Calculated properties

1. α-cristobalite SiO2(101) with a single-silanol surface concentration of 4.9 × 10¹⁴ cm⁻², reaction O-SiH2(NEt2)* + H2O2 → O-SiH2(OOH)* + HNEt2 (co-reactant's ligand exchange; following O-H* + SiH2(NEt2)2 → O-SiH2(NEt2)* + HNEt2; the grafted Si is bonded to one O of the surface), 1.63 nm² cell: RPBE//r2SCAN+rVV10 (remark: not checked against measurements; other bonds change too) reaction energy (from the separated reactants to the separated products) -0.60 eV, reaction energy (from the separated reactants to the adsorbed products, before desorption) -0.66 eV, desorption energy of the gaseous product 0.06 eV
2. H2O2* → 2 OH* on O-precovered Ir(111) (9.7 O/nm²), 1.03 nm² cell: RPBE//rev-vdW-DF2 (remark: not checked against measurements; the layer rearranges into a higher form than its reference, and a lower one may exist; the search may have missed a lower arrangement of the layer) reaction energy (each species adsorbed separately) -1.54 eV
3. the reaction RhCl(CO)2* + O* → RhCl(CO)* + CO2* on Rh(100): RPBE//rev-vdW-DF2 (remark: this method puts whole depositions too far uphill) reaction energy (each species adsorbed separately) 0.35 eV
4. reaction Ru(acac)2(CO)2* → Ru(CH3C(O)CHC(CH2)O)(acac)(CO)2* + H* on Ru(10-15), acac: acetylacetonate: optB88-vdW//rev-vdW-DF2 (remark: this method puts whole depositions too far uphill) reaction energy (each species adsorbed separately) -1.73 eV
5. bare β-Si3N4(0001), reaction H2O → OH* + H* (dissociative adsorption), 1.50 nm² cell: RPBE//r2SCAN+rVV10 (remark: not checked against measurements) reaction energy (from the separated reactants to the product, at the best site found) -3.36 eV
6. dissociation of adsorbed CH2CHCC into adsorbed CHCHCC and H on Si/Ti-terminated C54 TiSi2(131) (a < b < c setting): optB88-vdW//rev-vdW-DF2 (remark: not checked against measurements) reaction energy (each species adsorbed separately) 0.23 eV
7. reaction SiFI2* → SiFI* + I* on Si-terminated ZrSi2(021) (axes c < a < b): r2SCAN+rVV10//rev-vdW-DF2 (remark: not checked against measurements) reaction energy (each species adsorbed separately) -1.07 eV
8. AlH(CH3)2* + NiCl2* -> AlH(CH3)2Cl* + NiCl* on Al-terminated NiAl (100): RPBE//rev-vdW-DF2 (remark: this method puts whole depositions too far uphill; a bond is so stretched that an adsorbate may be little more than its pieces) reaction energy (each species adsorbed separately) 0.04 eV
9. surface reaction SiCl4_ads → SiCl3_ads + Cl_ads on Ti5Si3(0001), Si/Ti termination: rev-vdW-DF2 (remark: not checked against measurements; the program warned about an electronic state) reaction energy (each species adsorbed separately) -2.46 eV
10. decomposition of surface-bound CH3CH2OH to surface-bound CH3CH2O and H on Mo(110) with 10.7 coadsorbed O atoms per nm², 1.12 nm² cell: RPBE//rev-vdW-DF2 (remark: not checked against measurements; the layer rearranges into a lower form than its reference; the layer has a lower arrangement that the search missed) reaction energy (each species adsorbed separately) -0.90 eV
11. reaction Ni(Me-amd)* + H* → Ni* + HMe-amd* on Ni/Si-terminated NiSi(010) (axes b < a < c), HMe-amd: N,N'-dimethylacetamidine, Me-amd: N,N'-dimethylacetamidinate: rev-vdW-DF2 (remark: this method puts whole depositions too far uphill) reaction energy (each species adsorbed separately) 0.24 eV
12. the reaction AlCpCl2* → AlCpCl* + Cl* on Al-terminated Ni2Al3(10-11): RPBE//rev-vdW-DF2 (remark: this method puts whole depositions too far uphill) reaction energy (each species adsorbed separately) 0.11 eV